DFT results

r2SCAN+rVV10 gives a neutral Ge vacancy defect in Bi4 Ge1 Te7 in #164 (Ge-rich) a formation enthalpy of 0.5 eV.

DFT-r2SCAN predicts that a neutral Zr vacancy defect in S2 Zr9 in #141 (site 16h at 0 0.1 0.3, Zr-rich) has a formation enthalpy of 2.2 eV.

DFT-r2SCAN gives a neutral Ir vacancy defect in Al1 Ir1 Y1 in #62 (Ir-rich) a formation enthalpy of 2.5 eV.

DFT-r2SCAN gives a neutral Ta vacancy defect in Ba1 O6 Ta2 in #55 (Ta-rich) a formation enthalpy of 15.2 eV.

DFT-r2SCAN predicts that a neutral Mg vacancy defect in MgSiO3 orthopyroxene (site 8c at 0.14 0.12 0.51, Mg-rich) has a formation enthalpy of 9.8 eV.

DFT-r2SCAN predicts that a neutral O vacancy in LaV3O9 in P21/m (site 4f at 0.28 0.11 0.78, O-rich) has a formation enthalpy of 3.2 eV.

r2SCAN+rVV10 predicts that a neutral O vacancy defect in O3 Sn2 Sr1 in #54 (site 8f at 0.07 0.16 0.95, O-rich) has a formation enthalpy of 4.8 eV.

DFT-r2SCAN gives a neutral O vacancy defect in yavapaiite-type BaSn(PO4)2 (site 4i at 0.24 0 0.56, O-rich) a formation enthalpy of 4.2 eV.

r2SCAN+rVV10 predicts that a neutral Sn vacancy in Na8SnSb4 in Fd-3m (Sn-rich) (remark: ends as Sb on Sn's site beside a vacancy of Sb) has a formation enthalpy of 1.7 eV.

DFT-r2SCAN gives a neutral Zn vacancy defect in N1 Zn3 Zr3 in #227 (site 32e at 0.21 0.21 0.21, Zn-rich) a formation enthalpy of 2.2 eV.

DFT-r2SCAN predicts that a neutral Au vacancy in CaAu5 in F-43m (site 4c at 0.25 0.25 0.25, Au-rich) has a formation enthalpy of 0.4 eV.

r2SCAN+rVV10 gives a neutral P vacancy defect in Ag1 P2 S6 V1 in #13 (P-rich) (remark: ends as S on P's site beside a vacancy of S) a formation enthalpy of 1.6 eV.